DFT results

- Ru_2 on the α-cristobalite SiO2(101) surface, surface F concentration 4.9 nm⁻², lowest-energy structure found, unreacted with the surface: GGA-PBEsol (remark: the same calculation in r2SCAN+rVV10 missed its lab check; rests on an intact structure that is metastable against reacting with the surface) energy per atom relative to the bulk metal 5.46 eV, binding energy per atom against free atoms (positive if bound) 2.31 eV